## (111) surface of iridium with 25% of its fcc hollows occupied by oxygen in a 2×2 superstructure, S atom (bonded to O and 2 Cl, and to Ir of the surface) of intact adsorbed SOCl2, surface coverage 0.98 nm⁻²
r2SCAN+rVV10 results
remark: at best metastable, as a reacted form is lower
S–O bond length: 1.44 Å
shortest S-Cl bond distance: 2.10 Å
longest S–Cl bond length: 2.11 Å
bond length between adsorbate S and surface Ir: 2.18 Å
height along the surface normal, measured from the adsorbate-free slab's topmost heavy atom: 1.1 Å